Computed values

We ran DFT-r2SCAN on RuSi (#221) (under (123)[11-1] shear, all other stress components relaxed) and found that its lowest phonon frequency on a small supercell's q-grid at shear strain γ = 7% (zone-center acoustic modes omitted, negative for an unstable mode) is 3.20 THz and its lowest phonon frequency on a small supercell's q-grid at shear strain γ = 10.5% (zone-center acoustic modes omitted, negative for an unstable mode) is 1.37 THz. When AlAs (#216) (compression ∥ [110], all other σ_ij = 0) is calculated with DFT-r2SCAN, the minimum phonon frequency over q-points commensurate with a small supercell at a compressive strain of 12% (excluding acoustic modes at Γ, imaginary given as negative) is 1.74 THz.